When Ti2HfO6 (No. 5) is calculated with PBE, the formation energy is -3.12 eV/atom. When CrW2O9 (No. 65) is calculated with vdW-DF2 (remark: doubtful: it includes the strain energy of another functional's geometry), the formation energy is -2.09 eV/atom. When InGaAs2 (R-3m) is calculated with PET-MAD-S 1.6 (machine-learned potential), the formation energy is -0.07 eV/atom. We ran revPBE on K2TaNbS6 (Fm-3m) (remark: doubtful: it includes the strain energy of another functional's geometry) and found that its formation energy is -0.91 eV/atom. We ran PBE on CuInO (No. 28) and found that its formation energy is -0.47 eV/atom. When AlGaTi2 (No. 65) is calculated with PBEsol (remark: doubtful: it includes the strain energy of another functional's geometry), the formation energy is -0.46 eV/atom. We ran r2SCAN+D3(BJ) on GaInSeTe (No. 160) and found that its formation energy is -0.54 eV/atom. When GaInNAs (No. 160) is calculated with PET-MAD-S 1.6 (machine-learned potential), the formation energy is -0.22 eV/atom. We ran PBE on NiPtFeMn (No. 47) (remark: doubtful: it includes the strain energy of another functional's geometry) and found that its formation energy is -0.17 eV/atom. When Pb4IrPd3La2 (No. 99) is calculated with PBE, the formation energy is -0.43 eV/atom. When Ta2W2GeSi7 (No. 6) is calculated with r2SCAN (remark: doubtful: it includes the strain energy of another functional's geometry), the formation energy is -0.28 eV/atom. We ran PBEsol on In2BPSb2 (No. 44) and found that its formation energy is 0.28 eV/atom. In experiments on NaBH8O7 (P-1), the formation enthalpy is -2112 kJ/mol (triclinic, single crystal). We ran MACE-MPA-0+D3(BJ) (machine-learned potential) on NaBH8O7 (No. 2) and found that its formation energy is -1.43 eV/atom. When TiBaF6 (No. 148) is calculated with PBE, the formation energy is -3.63 eV/atom. When PbCdSe2 (Cm) is calculated with rev-vdW-DF2, the formation energy is -0.40 eV/atom. We ran r2SCAN on Ga2NP (No. 8) (remark: doubtful: it includes the strain energy of another functional's geometry) and found that its formation energy is -0.41 eV/atom.